Calculated properties

## amorphous SiO2 bearing 4.1 silicon-bound CH3 groups per square nanometer, F atom (bonded to Si of the surface) of reacted ClF3 (split into ClF (with no bond to the surface), CH3F (with CH3 from the slab, with no bond to the surface) and F (on Si)), surface coverage 0.69 nm⁻²
HSE06 ΔSCF on r²SCAN+rVV10 geometries results
remark: not checked against measurements; one small patch, and a learned potential made the glass; other products may be lower
F 1s BE shift from the 3-atom average of F bonded to Cl in gas-phase ClF3: -0.89 eV

## Si(111):H with a single H on every topmost Si atom, F atom (in ClF, which has no bond to the surface; bonded to Cl) of reacted ClF3 (split into ClF (with no bond to the surface) and 2 × F (on Si)), surface coverage 0.87 nm⁻²
PBEsol ΔSCF on r²SCAN+rVV10 geometries results
remark: not checked against measurements; other products may be lower; less sure, as electrons probably drifted into a level that the hole pulls down; a charge-transfer final state, so the main line may lie higher
F 1s BE shift from the 3-atom average of F bonded to Cl in gas-phase ClF3: -3.66 eV

## gaseous silicon tetrafluoride (SiF4), F atom (bonded to Si; one of 4 alike), molecule in vacuo
all-electron r²SCAN ΔSCF on r²SCAN+rVV10 geometries results
F 1s binding energy minus that of F bonded to H in gaseous HF: 0.23 eV

## fluorinated monoclinic HfO2(001), with 7.6 bridging F per nm², F atom (bonded to B) of intact adsorbed BF3, coverage 0.95 per nm²
PBEsol ΔSCF on r²SCAN+rVV10 geometries results
remark: not checked against measurements; one of several forms of this termination; the surface is metastable, as it has a lower form
F 1s binding energy minus that of F bonded to B in gaseous BF3: -2.83 eV

## W(110) (clean surface), F atom (bonded to 2 W of the surface; one of 2 alike) of the adsorbed product of the step WF5* → WF4* + F* (earlier: WF6 dissociates at its bond to F), surface coverage 0.88 nm⁻²
r²SCAN ΔSCF on r²SCAN+rVV10 geometries results
remark: not checked against measurements; the product may have lower forms
F 1s binding energy shift relative to F bonded to W in gas-phase WF6 (work function of the adsorbate-free surface added): -4.00 eV
F 1s BE shift, initial-state part (adsorbate-free surface WF added, reference: F bonded to W in gas-phase WF6): -0.87 eV
electronic relaxation part of the work-function-corrected fluorine 1s XPS shift vs. F attached to W in WF6 vapour (Φ of the adsorbate-free surface added): -3.13 eV

## hydroxyl-terminated hexagonal La2O3(0001) with a surface OH density of 10.0 nm⁻², F atom (in F5W; bonded to W; F-W 1.90 Å; one of 2 alike) of the adsorbed product of the step O-H* + WF6 → O-WF5* + HF, surface coverage 0.83 nm⁻²
PBEsol ΔSCF on r²SCAN+rVV10 geometries results
remark: not checked against measurements; one of several forms of this termination; the surface is metastable, as it has a lower form; the product may have lower forms; a little less sure, as it converged slowly
F 1s binding energy minus that of F bonded to W in gaseous WF6: -5.59 eV

## hydroxyl-covered monoclinic ZrO2(-111) with a bridging OH density of 4.5 × 10¹⁴ cm⁻², F atom (bonded to S; one of 5 alike) of intact adsorbed SF6, surface coverage 0.75 nm⁻²
r²SCAN ΔSCF on r²SCAN+rVV10 geometries results
remark: not checked against measurements; less sure, as electrons probably drifted into a level that the hole pulls down
F 1s binding energy minus that of F bonded to S in gaseous SF6: -1.16 eV
screening contribution to the F 1s binding energy shift with respect to F bound to S in gaseous SF6: -1.50 eV

## (111) surface of TiN with a full oxygen overlayer where the next nitrogen layer would lie and hydrogen on every third oxygen atom, F atom (in HF, which has no bond to the surface; bonded to H; donating an H bond to O) of reacted hexafluorobutadiene (split into C4HF5 (with H from the slab, with no bond to the surface) and HF (with H from the slab, with no bond to the surface)), surface coverage 1.08 nm⁻²
r²SCAN ΔSCF on r²SCAN+rVV10 geometries results
remark: not checked against measurements; an idealized termination; other products may be lower
ΔE_B(F 1s) + Φ(adsorbate-free surface), relative to gaseous C4F6 F bonded to C at 1.35 Å: -4.82 eV
initial-state part of the F 1s shift (relative to F bonded to C in gaseous C4F6, F-C 1.35 Å, after adding the adsorbate-free surface's work function): -3.97 eV
final-state (screening) part of the F 1s shift (relative to F bonded to C in gaseous C4F6, F-C 1.35 Å, after adding the adsorbate-free surface's work function): -0.85 eV

## clean rutile TiO2(110), F atom (bonded to 3 Ti of the surface) of reacted MoF6 (split into F4MoO (with O from the slab, on O and Ti) and 2 × F (on Ti)), surface coverage 0.87 nm⁻²
r²SCAN ΔSCF on r²SCAN+rVV10 geometries results
remark: not checked against measurements; other products may be lower
F 1s binding energy minus that of F bonded to Mo in gaseous MoF6: -1.73 eV
initial-state contribution to the F 1s core-level shift relative to F bonded to Mo in gas-phase MoF6: -0.41 eV
screening contribution to the F 1s binding energy shift with respect to F bound to Mo in gaseous MoF6: -1.32 eV

## Si0.5Ge0.5(100)-(2×1), with one H on each dimer atom, F atom (bonded to Si of the surface; F-surface Si 1.62 Å; one of 2 alike) of reacted ClF3 (split into Cl (on Si) and 3 × F (on Si)), coverage 0.82 per nm²
PBEsol ΔSCF on r²SCAN+rVV10 geometries results
remark: not checked against measurements; one random arrangement of the alloy; other products may be lower
F 1s BE shift from the 3-atom average of F bonded to Cl in gas-phase ClF3: -3.05 eV

## wurtzite BeO, F-F pair (FO–FO), charge 0, atom: F with 3 Be at 1.55 to 1.97 Å, part of the defect
HSE06 ΔSCF on r²SCAN geometries results
remark: such values missed their lab check, which had only other elements
F 1s XPS chemical shift vs. F on the O site (q = +1): -1.67 eV

## Ru(0001)-p(2×2)-O (θ = 1/4, hcp sites), F atom (bonded to Ta, and to Ru of the surface) of intact adsorbed TaF5, surface coverage 0.99 nm⁻²
r²SCAN ΔSCF on r²SCAN+rVV10 geometries results
remark: not checked against measurements
ΔE_B(F 1s) + Φ(adsorbate-free surface), relative to the average over 5 F bonded to Ta in gaseous TaF5: -3.32 eV
initial-state part of the F 1s shift (relative to F bonded to Ta in gaseous TaF5, a mean over 5 such atoms, after adding the adsorbate-free surface's work function): -0.64 eV
final-state (screening) part of the F 1s shift (relative to F bonded to Ta in gaseous TaF5, a mean over 5 such atoms, after adding the adsorbate-free surface's work function): -2.68 eV

## Rh(111) (clean surface), F atom (bonded to C; F-C 1.35 Å; one of 4 alike) of intact adsorbed hexafluorobutadiene, surface coverage 1.01 nm⁻²
RPBE ΔSCF on r²SCAN+rVV10 geometries results
remark: not checked against measurements
ΔE_B(F 1s) + Φ(adsorbate-free surface), relative to gaseous C4F6 F bonded to C at 1.31 Å: -4.19 eV

## OH-terminated MgO(111) with a bridging OH density of 13.1 nm⁻², F atom (in F5W; bonded to W; accepting 2 H bonds from O; one of 5 alike) of reacted WF6 (split into F5OW (with O from the slab, with no bond to the surface) and F (on Mg)), surface coverage 1.09 nm⁻²
PBEsol ΔSCF on r²SCAN+rVV10 geometries results
remark: not checked against measurements; other products may be lower
F 1s binding energy minus that of F bonded to W in gaseous WF6: -5.37 eV

## Al(111) (clean surface), F atom (bonded to 2 Al of the surface; one of 2 alike) of reacted ClF3 (split into Cl (on Al) and 3 × F (on Al)), surface coverage 0.91 nm⁻²
RPBE ΔSCF on r²SCAN+rVV10 geometries results
remark: not checked against measurements; other products may be lower
ΔE_B(F 1s) + Φ(adsorbate-free surface), relative to the average over 3 F bonded to Cl in gaseous ClF3: -3.56 eV

## rhombohedral LaAlO3 in R-3c, No. 167, F-H pair (F(O)–H(i)), charge 0, atom: F with 1 Al at 1.85 Å, 1 O at 2.34 Å and 3 La at 2.35 to 3.13 Å, part of the defect
PBEsol ΔSCF on r²SCAN geometries results
remark: such values missed their lab check, which had only other elements
F 1s XPS chemical shift vs. F on the O site (q = +1): -0.98 eV

## 4H-SiC in P6_3mc, No. 186, Si-F pair (Si(C)–F(i)), 4H polytype, charge +3, on the C site with 4 Si at 1.89 Å, atom: F with 2 Si at 1.72 to 1.74 Å, part of the defect
PBEsol ΔSCF on r²SCAN geometries results
remark: such values missed their lab check, which had only other elements
F 1s XPS chemical shift vs. F on the C site (q = +1): 1.11 eV